Computed values

| Formula | Symmetry | System | lab value | Functional | Result |
|---|---|---|---|---|---|
| rhombohedral TaTi2B6 | No. 166 | - | - | PBEsol | calculated density 7.331 g/cm3; nearest-neighbor distance averaged over all atoms 1.959 Å; cell parameter a 5.269 Å; lattice constant c 9.653 Å; mean Ti–neighbor distance (12 nearest neighbors) 2.380 Å; mean Ta–neighbor distance (12 nearest neighbors) 2.385 Å |
| tetragonal CaRu2Ge2 | No. 139 | - | - | PBEsol | calculated density 7.253 g/cm3; nearest-neighbor distance averaged over all atoms 2.587 Å; cell parameter a 4.225 Å; lattice constant c 9.939 Å; average Ge-site bond length (5 nearest neighbors) 2.458 Å |
| tetragonal AgPt | No. 123 | - | - | PBEsol | calculated density 16.01 g/cm3; nearest-neighbor distance averaged over all atoms 2.750 Å; mean Pt–neighbor distance (12 nearest neighbors) 2.814 Å; mean Ag–neighbor distance (12 nearest neighbors) 2.814 Å |
| orthorhombic AgMo | No. 67 | - | - | r2SCAN | calculated density 10.25 g/cm3; nearest-neighbor distance averaged over all atoms 2.688 Å; cell parameter a 3.186 Å; lattice constant b 4.470 Å; lattice constant c 9.277 Å; average Ag-site bond length (14 nearest neighbors) 2.995 Å |
| B2 CoAl | Pm-3m | -1% uniaxial strain along [001] | unstrained CoAl (B2, Pm-3m): density = 6.14 g/cm³ (from lattice parameters) | PBEsol | calculated density 6.372 g/cm3; nearest-neighbor distance averaged over all atoms 2.441 Å; minimum first-shell distance around Co 2.441 Å; longest Co bond length in the first coordination shell 2.441 Å; average transverse strain 0.288 % |
| antifluorite sodium sulfide | - | - | density = 1.86 g/cm³ (298 K), a = 6.539 Å (antifluorite) | PBEsol | calculated density 1.885 g/cm3; nearest-neighbor distance averaged over all atoms 2.816 Å; cell parameter a 6.503 Å; average Na-site bond length (4 nearest neighbors) 2.816 Å |
| tetragonal CdMg2S3 | No. 119 | - | - | PBEsol | calculated density 3.061 g/cm3; nearest-neighbor distance averaged over all atoms 2.458 Å; cell parameter a 4.050 Å; lattice constant c 17.02 Å; average Mg-site bond length (4 nearest neighbors) 2.448 Å |
| OsO2 | P42/mnm | - | density = 11.4 g/cm³ (rutile), a = 4.51, c = 3.19 Å (tetragonal) | PBEsol | calculated density 11.69 g/cm3; nearest-neighbor distance averaged over all atoms 1.945 Å; cell parameter a 4.454 Å; lattice constant c 3.181 Å; average Os-site bond length (6 nearest neighbors) 1.978 Å |